DFT results

Q: What does WC give for VTi2Ge2 [P4/mbm, No. 127]?
A: The density of electronic states g(E) within roughly 0.4 eV on either side of the Fermi level is 0.677 states/eV per atom.

Q: What does DFT-PBEsol give for a neutral Fe vacancy (site 2 of 3) in Ta2NbFe9 [R-3m] (36-atom cell, from the pure elements)?
A: The defect formation enthalpy ΔHf is 1.99 eV.

Q: What does DFT-HSE06 give for neutral V_Ge (next to 2 Ge and 2 Sn) in ordered Sn0.25Ge0.75 [Pmm2, No. 25] (32-atom host supercell, Sn-rich regime) (remark: doubtful: it includes the strain energy of another functional's geometry)?
A: The defect formation enthalpy ΔHf is 1.90 eV.

Task: estimate the DFT-r2SCAN result for SnGa2Au2 [P6_3/mmc, No. 194].
Answer: mean atomic volume 20.4 Å^3/atom

Q: What does DFT-PBEsol give for a Ga2Pd8Ge(001) slab [Immm, No. 71] (11.4-Å-thick slab)?
A: The electron work function is 4.87 eV.

Task: estimate the rev-vdW-DF2 result for Al2Co4ScZr [P4/mmm, No. 123].
Answer: density of electronic states g(E) within roughly 0.4 eV on either side of the Fermi level 0.611 states/eV per atom, spin polarization near EF 14.44 % and maximum local spin moment 0.421 μB

Task: estimate the DFT-r2SCAN result for Al_Zn in ZnAgSc4 [P4/mmm, No. 123] (sublattice concentration 1/4).
Answer: a 3.295 angstrom, lattice parameter c 11.87 angstrom, avg. dopant–NN distance (8 neighbors) 2.906 angstrom and per-atom volume change ΔV/V0 0.341 %

Q: What does DD-r2SCANH give for As_Se in TaLi3SSe3 [R3m, No. 160] (sublattice concentration 1/12)?
A: The calculated E_gap (HOMO-LUMO) is 2.593 eV, the M_tot per cell is 1 μB and the maximum local spin moment is 0.338 μB.

Q: What does DFT-r2SCAN give for Nb substituting for Cd in wurtzite CdSe [P63mc] (25% Nb) (remark: doubtful: the moment doesn't fit the electron count, so bands are partly filled on this k-mesh)?
A: The M_tot per cell is 2.392 μB and the maximum local spin moment is 1.640 μB.

Task: estimate the AM05 result for Ti2TaMn3 [P4/mmm].
Answer: density of electronic states g(E) within roughly 0.2 eV on either side of the Fermi level 0.877 states/eV per atom

Task: estimate the DFT-PBEsol result for the (100) surface of Ca2Mg5Y [I4/mmm] (5.3 Å film).
Answer: calculated Eg 0.00 eV

Q: What does PET-MAD-S 1.6+D3(BJ) (machine-learned potential) give for neutral Ca_Mg in Ca2MgSbBi [Cmc2_1, No. 36] (vs. pure elements, 30 atoms/cell)?
A: The defect formation enthalpy ΔHf is -0.27 eV.

Task: estimate the DFT-r2SCAN result for Na_Sr in double perovskite MoCoSr2O6 [I4/m, No. 87] (sublattice concentration 1/6) (remark: not the ground state).
Answer: a 5.508 angstrom, lattice parameter c 7.935 angstrom, avg. dopant–NN distance (12 neighbors) 2.801 angstrom and per-atom volume change ΔV/V0 -1.494 %

Q: What does DFT-r2SCAN give for neutral V_Si (next to 4 Si) in ordered Ge2.5Si2.5C [P3m1, No. 156] (vs. pure elements, 36 atoms/cell) (remark: doubtful)?
A: The defect formation enthalpy ΔHf is 2.71 eV.

Q: What does MACE-MPA-0 (machine-learned potential) give for Ti6C3S2 [C2/m, No. 12]?
A: The G_VRH is 88.23 GPa, the Hill Young's modulus EH is 219.3 GPa, the highest Gamma-point phonon wavenumber of the calculated cell is 515.3 1/cm, the νH is 0.243, the longitudinal acoustic velocity (polycrystalline average) is 7.630 km/s and the polycrystalline shear wave velocity is 4.447 km/s.

Task: estimate the DFT-HSE06 result for V2Zn2MgO8 [C2/m, No. 12].
Answer: mean atomic volume 11.1 Å^3/atom